First-principles data

hexagonal TiThGe$_3$ (P6$_3$/mmc) by r2SCAN meta-GGA → mass density 8.35 g/cm3, energy above the lowest-energy combination of other phases -16 meV per atom, cohesive energy per atom 5.14 eV atom⁻¹, density of states at the Fermi level 0.53 per eV per atom
tetragonal Mg$_2$SrSi$_2$ (I4/mmm) by r2SCAN meta-GGA → mass density 2.83 g/cm3, energy above the lowest-energy combination of other phases -5 meV per atom, cohesive energy per atom 3.29 eV atom⁻¹, density of states at the Fermi level 0.22 per eV per atom
D023 Ag$_3$Mg (I4/mmm) by r2SCAN meta-GGA → mass density 8.29 g/cm3, energy above the lowest-energy combination of other phases -8 meV per atom, cohesive energy per atom 2.71 eV atom⁻¹, density of states at the Fermi level 0.24 per eV per atom
LaGaGeI (R-3m) by r²SCAN+D4 → mass density 5.64 g/cm3
rhombohedral Na$_5$O$_2$Cl (R3m) by r²SCAN+rVV10 → mass density 2.32 g/cm3, energy above the lowest-energy combination of other phases 94 meV per atom, cohesive energy per atom 3.06 eV atom⁻¹
orthorhombic AgNO$_2$ (Imm2) by r2SCAN meta-GGA → mass density 4.76 g/cm3, energy above the lowest-energy combination of other phases 102 meV per atom, cohesive energy per atom 3.49 eV atom⁻¹; vs measured: density 4.453 g/cm³
tetragonal BaLi$_2$GeO$_4$ (I$\bar{4}$2m) by r2SCAN meta-GGA → mass density 4.60 g/cm3, cohesive energy per atom 4.92 eV atom⁻¹
rhombohedral ScHCl (R$\bar{3}$m) by r²SCAN+rVV10 → mass density 2.94 g/cm3, energy above the lowest-energy combination of other phases -78 meV per atom, cohesive energy per atom 4.22 eV atom⁻¹, density of states at the Fermi level 0.19 per eV per atom
SiS2-type BeCl$_2$ by r²SCAN+D3 → mass density 2.02 g/cm3, energy above the lowest-energy combination of other phases 15 meV per atom; vs measured: density 1.89 g/cm³ (α' (metastable, orthorhombic body-centred, SiS2 type), X-ray)
BaSi4 (R-3m) by r2SCAN meta-GGA → mass density 3.50 g/cm3, cohesive energy per atom 4.30 eV atom⁻¹, density of states at the Fermi level 0.144 per eV per atom
Li2AuPS4 (C2) by r2SCAN meta-GGA → mass density 3.69 g/cm3, energy above the lowest-energy combination of other phases 87 meV per atom, cohesive energy per atom 3.44 eV atom⁻¹
triclinic Be$_5$Li$_3$K$_3$F$_{16}$ (P$\bar{1}$) by r²SCAN+rVV10 → mass density 2.20 g/cm3, cohesive energy per atom 4.87 eV atom⁻¹
trigonal NiSi$_4$ (P3m1) by r2SCAN meta-GGA → mass density 3.57 g/cm3, energy above the lowest-energy combination of other phases 110 meV per atom, cohesive energy per atom 4.77 eV atom⁻¹, density of states at the Fermi level 0.32 per eV per atom
KAg3O2 (Fd-3m) by r2SCAN meta-GGA → mass density 6.51 g/cm3, energy above the lowest-energy combination of other phases 117 meV per atom, cohesive energy per atom 2.93 eV atom⁻¹
tetragonal Ga$_3$CuBa (I4mm) by r2SCAN meta-GGA → mass density 6.40 g/cm3, energy above the lowest-energy combination of other phases 46 meV per atom, cohesive energy per atom 3.28 eV atom⁻¹, density of states at the Fermi level 0.40 per eV per atom
orthorhombic Sr$_3$GeN (Cmcm) by r²SCAN+rVV10 → mass density 4.35 g/cm3, energy above the lowest-energy combination of other phases 77 meV per atom, cohesive energy per atom 3.60 eV atom⁻¹, density of states at the Fermi level 0.21 per eV per atom
rhombohedral Ru$_4$Ni$_{16}$Ti$_3$P$_6$ (R3m) by r2SCAN meta-GGA → mass density 8.10 g/cm3, energy above the lowest-energy combination of other phases -3 meV per atom, cohesive energy per atom 5.18 eV atom⁻¹, density of states at the Fermi level 0.40 per eV per atom
orthorhombic RbI$_3$ (Cmcm) by rev-vdW-DF2 → mass density 4.18 g/cm3
trigonal CuLuTeSe (P3m1) by r2SCAN meta-GGA → mass density 7.38 g/cm3, energy above the lowest-energy combination of other phases 58 meV per atom, cohesive energy per atom 4.42 eV atom⁻¹
tetragonal Bi$_2$Rb$_2$O$_5$ (P4/mmm) by r2SCAN meta-GGA → mass density 6.74 g/cm3, energy above the lowest-energy combination of other phases 67 meV per atom, cohesive energy per atom 3.54 eV atom⁻¹, density of states at the Fermi level 0.12 per eV per atom
rhombohedral RbHTe (R3m) by r²SCAN+rVV10 → mass density 3.54 g/cm3, energy above the lowest-energy combination of other phases 53 meV per atom, cohesive energy per atom 2.53 eV atom⁻¹
monoclinic BS$_2$ (P2$_1$/c) by r2SCAN meta-GGA → mass density 1.88 g/cm3, energy above the lowest-energy combination of other phases -48 meV per atom, cohesive energy per atom 4.49 eV atom⁻¹; vs measured: BS2 (phase not stated): density 1.96 g/cm³
orthorhombic ScBiO$_2$Br$_2$ (Pmma) by r²SCAN+rVV10 → mass density 6.25 g/cm3, energy above the lowest-energy combination of other phases 98 meV per atom, cohesive energy per atom 4.70 eV atom⁻¹
tetragonal CdHgGeTe$_4$ (I$\bar{4}$) by r²SCAN+rVV10 → mass density 6.50 g/cm3, energy above the lowest-energy combination of other phases 1 meV per atom, cohesive energy per atom 2.52 eV atom⁻¹
Ca2N (P-3m1) by r²SCAN+rVV10 → mass density 2.19 g/cm3, energy above the lowest-energy combination of other phases -75 meV per atom, cohesive energy per atom 4.00 eV atom⁻¹, density of states at the Fermi level 0.25 per eV per atom
orthorhombic MoTaB$_2$ (Amm2) by r2SCAN meta-GGA → mass density 11.53 g/cm3, energy above the lowest-energy combination of other phases -5 meV per atom, cohesive energy per atom 7.20 eV atom⁻¹, density of states at the Fermi level 0.37 per eV per atom
orthorhombic NO$_2$Br (Pmmn) by r²SCAN+D4 → mass density 2.60 g/cm3, energy above the lowest-energy combination of other phases 79 meV per atom
cubic antiperovskite Ca$_3$GeO (Pm$\bar{3}$m) by r2SCAN meta-GGA → mass density 3.33 g/cm3, energy above the lowest-energy combination of other phases -20 meV per atom, cohesive energy per atom 4.34 eV atom⁻¹
tetragonal GaLiO$_2$ (I$\bar{4}$2d) by r2SCAN meta-GGA → mass density 4.21 g/cm3, energy above the lowest-energy combination of other phases 17 meV per atom, cohesive energy per atom 4.72 eV atom⁻¹; vs measured: GaLiO2 (orthorhombic, Pna21): density 4.175 g/cm³
trigonal K$_2$GeF$_6$ by r2SCAN meta-GGA → mass density 3.50 g/cm3, energy above the lowest-energy combination of other phases -67 meV per atom, cohesive energy per atom 4.21 eV atom⁻¹; vs measured: density 3.32 g/cm³
tetragonal Bi$_2$Li (P4/mmm) by r²SCAN+rVV10 → mass density 8.77 g/cm3, cohesive energy per atom 2.47 eV atom⁻¹, density of states at the Fermi level 0.38 per eV per atom
cubic AuLi$_2$Te (Fm$\bar{3}$m) by GGA-PBEsol → mass density 7.97 g/cm3, density of states at the Fermi level 0.26 per eV per atom